DFT results

Q: What does PBEsol give for VFe(110) (space group Pm3̄m, #221) (8.0 Å film)?
A: The density of states within about 0.2 eV of the Fermi energy is 1.074 states/eV per atom, the spin polarization ratio near the Fermi energy is 27.73 % and the largest atomic spin magnetic moment is 0.565 μ_B.